DFT results

Within PBEsol on HSE06 geometries, the N–Au complex (N_Si–Au_Si) in diamond cubic silicon (Fd-3m, No. 227) (charge -1, spin 1/2, about Cs symmetry, nucleus: N with 3 Si at 1.84 Å, part of the defect, 3.07 Å from the atom with the most spin) is found to have an isotropic hyperfine parameter A_iso of ¹⁴N of 0.28 MHz, a nitrogen-14 anisotropic hyperfine parameter (A∥ − a)/2 of 0.36 MHz, a quadrupolar coupling constant C_Q for nitrogen-14 of -2.84 MHz and a Voronoi spin population of the atom of 0.008 electrons.